Computed values

DFT (PBEsol) predicts that the (110) face of AgTa8 (I4/mmm, tetragonal) (13.6 Å thick) has a work function of 4.90 eV.
DFT (r2SCAN) gives Mg-site Y (Y_Mg) in Mg2PN3 (Cmc2_1, orthorhombic) (substituted fraction x = 1/16) (remark: doubtful: differences from other cells or methods may come from unequal k-meshes, smearings or other settings) a largest spin moment on one atom of 0.222 μB.
DFT (r2SCAN) predicts that vanadium-site Ru (Ru_V) (7-fold site) in V5S4 (I4/m, tetragonal) (x_Ru = 6.67%) has a lattice constant a of 8.916 Å, a lattice constant c of 3.195 Å, a mean distance from the doped site to its 7 nearest neighbours of 2.487 Å and a change in volume per atom of 0.547 %.
WC gives the (100) face of GaNa3I4 (I4/mmm, tetragonal) (12.8 Å thick) an ionization energy of 4.85 eV.
DFT (r2SCAN) predicts that a neutral Ta vacancy defect (Vac_Ta) in W3TaN4 (Pmm2, orthorhombic) (cell size N_atoms = 32) has a density of states within about 0.4 eV of the Fermi level of 0.385 states/eV per atom.
DFT (r2SCAN) predicts that Mo-site Ge (Ge_Mo) in α-molybdenum(VI) oxide (Pnma, orthorhombic) (x_Ge = 25%) has a net spin moment of the cell of 2 μB and a largest spin moment on one atom of 0.828 μB.
hybrid DFT (HSE06) predicts that Cs-site Rb (Rb_Cs) in CuCeCsS3 (Cmcm, orthorhombic) (x_Rb = 25%) has a lattice constant a of 4.041 Å, a lattice constant b of 15.23 Å, a lattice constant c of 10.37 Å, a mean distance from the doped site to its 13 nearest neighbours of 3.775 Å and a change in volume per atom of -1.190 %.
DFT (r2SCAN) gives the (100) face of SnMg2SrSi (I4mm, tetragonal) (4.6 Å thick) a work function of 3.07 eV.
hybrid DFT (HSE06) gives Pb-site Sb (Sb_Pb) in a sheet of PbFAt (substituted fraction x = 1/8) (remark: doubtful) an ionization energy of 5.45 eV.
DFT (PBEsol) gives the (100) face of Ni2CeP2 (I4/mmm, tetragonal) (5.8 Å thick) a density of states within about 0.2 eV of the Fermi level of 2.012 states/eV per atom.
DFT (PBEsol) gives Nb-site Zr (Zr_Nb) in Ru6MoNb (P4/mmm, tetragonal) (substituted fraction x = 1/4) a substitution energy of -0.06 eV.
r2SCAN+D4 predicts that the (100) face of GaCuSr2O3S (P4/nmm, tetragonal) (9.6 Å thick) (remark: doubtful: it includes the strain energy of another functional's geometry) has a surface energy of 1.14 J/m2.
DFT (LDA) predicts that Mo3ReS4Se4 (Pmm2) has a density of states within about 0.4 eV of the Fermi level of 0.237 states/eV per atom.
DFT (PBEsol) gives the (101) face of Al5Pd4Co (P4/mmm, tetragonal) (8.7 Å thick) a mean distance to the nearest neighbour of 2.500 Å, a distance between the film's outermost nuclei of 7.870 Å and a shortest distance between two atoms of 2.336 Å.
DFT (PBEsol) predicts that Ba-site Cs (Cs_Ba) in RuTiBa2O6 (Cmmm, orthorhombic) (substituted fraction x = 1/6) (remark: doubtful: it relaxed to a cell whose proportions differ from the given one's by over 8%) has a substitution energy of 4.22 eV.
DFT (r2SCAN) predicts that the (110) face of SnCuRhTi (F-43m, cubic) (4.4 Å thick) has a mean distance to the nearest neighbour of 2.542 Å, a distance between the film's outermost nuclei of 2.746 Å and a shortest distance between two atoms of 2.427 Å.
r2SCAN+D3(BJ) predicts that an atomically thin sheet of HgB2C8N8 (P-3m1, trigonal) (2-layer slab) has an ionization energy of 9.99 eV.
DFT (LDA) gives Sn3Pb5SeTe7 (R3m, rhombohedral) an energy of formation of -0.34 eV/atom.
r2SCAN+rVV10 predicts that a neutral N interstitial defect (N_i) in In4Cu (C2/m, monoclinic) (cell size N_atoms = 30) has a density of states within about 0.4 eV of the Fermi level of 0.362 states/eV per atom.
DFT (LDA) predicts that the (100) face of AuCsSe3 (C2/c, monoclinic) (9.1 Å thick) (remark: doubtful: it includes the strain energy of another functional's geometry) has a surface energy of 0.29 J/m2.
rVV10 gives Cl substituting for Te in tetradymite-type Sb2SeTe2 (R-3m) (1 in 14) (remark: doubtful) a substitution energy of -0.70 eV.
DFT (LDA) gives a sheet of MnAsS4 (C2/m) (2 layers) a work function of 5.87 eV.
r2SCAN+rVV10 predicts that Ti-site Mn (Mn_Ti) (next to 8 Ga and 4 Ti) in Ga5Ti3 (Pmmm, orthorhombic) (substituted fraction x = 1/12) has a density of states within about 0.4 eV of the Fermi level of 0.468 states/eV per atom, a spin polarisation near the Fermi level of 3.27 %, a net spin moment of the cell of 2.412 μB and a largest spin moment on one atom of 3.618 μB.
HISS+SOC predicts that a (10-10)-cut slab of Sn2Pd6Si (~12 Å thick, indexed on the ordered crystal's axes, outermost Pd replaced by Pt) (remark: doubtful) has a work function of 4.86 eV.
DFT (r2SCAN) predicts that Y3La2SbO8I2 (I4mm, tetragonal) has a volume of 18.8 Å³/atom.
MS-PBEl gives the (010) surface of Ba2SrAg (Pnma) (16.6 Å film) a work function of 2.19 eV.
r2SCAN+rVV10 predicts that Pd-site Li (Li_Pd) in AlPd (P2_13, cubic) (substituted fraction x = 1/16) has a density of states within about 0.4 eV of the Fermi level of 0.221 states/eV per atom.
SOGGA predicts that the (10-11) face of W3Te4 (R-3, rhombohedral) (14.1 Å thick) has a work function of 4.82 eV.
PBEsol+SOC gives MnTiHfMg3N6 (C2, monoclinic) (remark: doubtful: it includes the strain energy of another functional's geometry) an energy of mixing from Mg3HfTi2N6 and Mg3HfMn2N6 in the C2/m structure of 7.148 meV/atom.
DFT (r2SCAN) gives a neutral Hf vacancy defect (Vac_Hf) in C15 Mo2Hf (cell size N_atoms = 24) a mean outward shift of the defect site's first shell of neighbours of -0.006 Å and a largest shift of a host atom of 0.008 Å.
OFR2 predicts that Sn2MoHfSe8 (C2/m, monoclinic) (remark: not the ground state; doubtful: it includes the strain energy of another functional's geometry) has an energy of formation of -0.61 eV/atom.
DFT (r2SCAN) predicts that La substituting for Y (next to 2 As and 4 Se) in Y4AsSe3 (I4/mmm) (1 in 16) has a density of states within about 0.4 eV of the Fermi level of 0.415 states/eV per atom.